{"formula": "HF-induced Hf–N bond rupture in the oxidized hafnium nitride surface model Hf(OH)3-NHHf(OH)3 under aqueous conditions", "case": "3 further explicit waters, etchant at 1 mol/L, a path on which the metal first binds the new group", "xc": "PBE0-D3(BJ)/SMD//B3LYP-D4", "remark": "this method missed its lab check; includes the metal's uptake of water; the metal may hold too few waters; forms with a further bridge, which can be much lower, were left out", "G_rel of the reactant complex (RC) at 25 °C, with the infinitely separated reactants set to zero [kJ mol⁻¹]": -133.0, "relative Gibbs energy of TS1 (Hf-F formation, 25 °C, separated reactants taken as zero) [kJ mol⁻¹]": -113.8, "intermediate free energy referenced to the free reactants (bond not yet broken, entering group other than water bonded to the metal, 25 °C) [kJ mol⁻¹]": -167.1, "G(product complex) − G(separated reactants) at 25 °C [kJ mol⁻¹]": -222.7}